Simulation summary

formula, symmetry, system, functional, remark, result
ZrTiVSe6, "Cm, No. 8", -, vdW-DF2, -, net spin moment 0.13 Bohr magnetons per atom
Sn2GeSi(001) surface, "P2_1/m, No. 11", "d_slab = 7.0 Å, hydrogen termination", TASK, -, ionization potential (IP) 4.77 eV
Cs3CdCl5, "I4/mcm, No. 140", "neutral vacancy on the chlorine sublattice (V_Cl) (6-fold site), 36-atom supercell", r2SCAN+D4, -, net spin magnetisation per cell 1 μB; largest single-site spin moment (m_max) 0.233 μB
AlB2-type tantalum diboride(10-11) surface, "P6/mmm, No. 191", 16.6 Å thick layer, rev-vdW-DF2, -, electronic density of states near the Fermi level (within about 0.2 eV) 0.268 states/eV per atom
Zr3IrGa5, "P31m, No. 157", "neutral iridium on the zirconium site (Ir_Zr), 27-atom supercell", HISS, -, electronic density of states near the Fermi level (within about 0.4 eV) 0.298 states/eV per atom
Sr2Pd2Al, Fdd2, "(100) surface, 10.2 Å film", optB88-vdW, doubtful: it includes the strain energy of another functional's geometry, surface energy per unit area 0.95 J m-2
Mo3Pd2N, P4132, "(001) surface, 8.5 Å film", r2SCAN+SOC, doubtful: it includes the strain energy of another functional's geometry, surface energy per unit area 2.74 J m-2
YIr2P2(100) surface, "P4/nmm, No. 129", 8.2 Å thick layer, HSE06, -, electronic density of states near the Fermi level (within about 0.2 eV) 0.228 states/eV per atom